Calculated properties

| Compound | Space group | Method | Result |
|---|---|---|---|
| Y4HfZrP6 | Cmmm | PET-OMat-S (machine-learned potential) | transverse speed of sound in a polycrystal 3.459 km/s; elastic Debye temperature 413.6 K |
| Ga₂GeSnSr₃ | Imm2 | MS-PBEl | energy of formation -0.60 eV/atom |